DFT results

| Formula | Symmetry | Case | Functional | Remark | Result | experimental value |
|---|---|---|---|---|---|---|
| Au2ZnSiSe2Te2 | C2 | - | r2SCAN meta-GGA | - | harmonic average of the effective mass of holes over crystal directions 1.064 mₑ; Hill shear modulus 16.05 GPa; Young's modulus (Voigt–Reuss–Hill average) 42.31 GPa; Hill-averaged Poisson ratio 0.318; isotropic aggregate V_P 2.917 km/s | - |
| Cu2NbVO6 | No. 146 | -4.5% uniaxial strain along [0001] | HSE06 hybrid DFT | - | mean atomic volume 10.6 Å3/atom | - |
| Ti5Mo2 | No. 139 | - | SevenNet-l3i5 (machine-learned potential) | doubtful: it relaxed to a cell whose proportions differ from the given one's by over 8% | mean atomic volume 16.8 Å3/atom | - |
| Zr2V2C3N | No. 166 | - | PET-MAD-S 1.6 (machine-learned potential) | - | minimum optical phonon frequency ω_min at the Γ point (imaginary modes negative) 124.7 cm^-1 | - |
| Ni4In3Sn2Sb | No. 156 | - | r2SCAN meta-GGA | - | mean atomic volume 18.6 Å3/atom | - |
| Pt4CuZn3 | No. 139 | -1.5% biaxial strain in the (110) plane | r2SCAN meta-GGA | - | near-Fermi-level density of states (DOS, window half-width ≈ 0.2 eV) 0.254 states/eV per atom; strain energy per atom 6.342 meV/atom; average of the two in-plane principal stresses (tension taken as positive) -4.881 GPa | - |
| RbKNaP | No. 186 | - | r2SCAN meta-GGA | - | computed minimum direct band gap 0.705 eV | - |
| W4S2Te3Se3 | No. 6 | - | r2SCAN+rVV10 | - | calculated density 9.026 g/cm^3; ⟨d_NN⟩ 2.520 Å; lattice parameter a 5.801 Å; length of lattice vector b 3.352 Å; lattice constant c 13.43 Å; conventional unit-cell parameter β 90.58 degrees | - |
| Sc2FeVO6 | No. 146 | -2.4% biaxial strain in the (0001) plane | r2SCAN meta-GGA | doubtful | mean atomic volume 10.6 Å3/atom | - |
| MnFe4Pd2Ni | No. 123 | +2.4% uniaxial strain along [100] | PET-OMat-S (machine-learned potential) | - | mean atomic volume 12.6 Å3/atom | - |
| Pd4AuCuSn4 | No. 6 | - | r2SCAN meta-GGA | - | lattice parameter a 5.538 Å; length of lattice vector b 4.459 Å; lattice constant c 7.670 Å; calculated density 10.18 g/cm^3; ⟨d_NN⟩ 2.653 Å; conventional unit-cell parameter β 91.13 degrees | - |
| InBi | No. 129 | +2% uniaxial strain along [110] | r2SCAN meta-GGA | - | lattice parameter a 4.920 Å; lattice constant c 5.213 Å; calculated density 8.524 g/cm^3; ⟨d_NN⟩ 3.094 Å; shortest Bi–neighbor distance in the first coordination shell 3.094 Å; longest Bi–neighbour distance in the first coordination sphere 3.094 Å | unstrained InBi (P4/nmm): a = 5.015, c = 4.78 Å |